{"compound": "Rh12Dy2As7", "space_group": "No. 147", "system": "(3-2-11)-oriented surface", "method": "r²SCAN", "energy of oxygen adsorption with the regularized-restored SCAN (r²SCAN) functional [eV]": -0.47, "adsorption energy of CO calculated with the r²SCAN functional [eV]": -2.48, "difference in adsorption energy (O minus CO) at the r2SCAN level [eV]": 2.01}
{"compound": "Co21Ge2B6", "space_group": "No. 225", "system": "(111)-oriented surface", "method": "r²SCAN", "energy of oxygen adsorption with the regularized-restored SCAN (r²SCAN) functional [eV]": -0.50, "energy of nitrogen adsorption with the regularized-restored SCAN (r²SCAN) functional [eV]": -0.43, "E_ads(N) − E_ads(O) (r2SCAN) [eV]": 0.064}
{"compound": "SnTi3N2", "space_group": "No. 194", "system": "(10-12)-oriented surface", "method": "r²SCAN", "energy of oxygen adsorption with the regularized-restored SCAN (r²SCAN) functional [eV]": -3.059}
{"compound": "InTi3N2", "space_group": "P63/mmc", "system": "(10-10) surface", "method": "r²SCAN", "energy of oxygen adsorption with the regularized-restored SCAN (r²SCAN) functional [eV]": -1.991}
{"compound": "pyrite-type osmium ditelluride", "system": "(100)-oriented surface", "method": "r²SCAN", "energy of oxygen adsorption with the regularized-restored SCAN (r²SCAN) functional [eV]": 1.413, "adsorption energy of OOH calculated with the r²SCAN functional [eV]": 3.26, "difference in adsorption energy (O minus OOH) at the r2SCAN level [eV]": -1.85}
{"compound": "Bi2Rh3Se2", "space_group": "No. 12", "system": "(001)-oriented surface", "method": "r²SCAN", "energy of oxygen adsorption with the regularized-restored SCAN (r²SCAN) functional [eV]": 2.052, "adsorption energy of OOH calculated with the r²SCAN functional [eV]": 4.04, "difference in adsorption energy (O minus OOH) at the r2SCAN level [eV]": -1.98}
{"compound": "Heusler AlNi2Sc", "system": "(110)-oriented surface", "method": "r²SCAN", "energy of oxygen adsorption with the regularized-restored SCAN (r²SCAN) functional [eV]": -1.96, "energy of carbon adsorption with the regularized-restored SCAN (r²SCAN) functional [eV]": 1.41, "E_ads(C) − E_ads(O) (r2SCAN) [eV]": 3.37}
{"compound": "Bi2AgHo", "space_group": "No. 129", "system": "(112)-oriented surface, slab: large", "method": "r²SCAN", "energy of oxygen adsorption with the regularized-restored SCAN (r²SCAN) functional [eV]": -0.79}
{"compound": "Zn3Ta", "space_group": "No. 221", "system": "(111)-oriented surface", "method": "r²SCAN", "energy of oxygen adsorption with the regularized-restored SCAN (r²SCAN) functional [eV]": -1.846}
{"compound": "Ir (iridium)", "system": "(111)-oriented surface", "method": "r²SCAN", "energy of oxygen adsorption with the regularized-restored SCAN (r²SCAN) functional [eV]": 0.65, "energy of nitrogen adsorption with the regularized-restored SCAN (r²SCAN) functional [eV]": -0.20, "E_ads(N) − E_ads(O) (r2SCAN) [eV]": -0.854}
{"compound": "NiLaSi2", "space_group": "No. 63", "system": "(131)-oriented surface", "method": "r²SCAN", "energy of oxygen adsorption with the regularized-restored SCAN (r²SCAN) functional [eV]": -1.98, "energy of carbon adsorption with the regularized-restored SCAN (r²SCAN) functional [eV]": 1.67, "E_ads(C) − E_ads(O) (r2SCAN) [eV]": 3.65}
{"compound": "Mo3Al2C", "space_group": "P4132", "system": "(110) surface", "method": "r²SCAN", "energy of oxygen adsorption with the regularized-restored SCAN (r²SCAN) functional [eV]": -1.61, "energy of carbon adsorption with the regularized-restored SCAN (r²SCAN) functional [eV]": 1.73, "E_ads(C) − E_ads(O) (r2SCAN) [eV]": 3.34}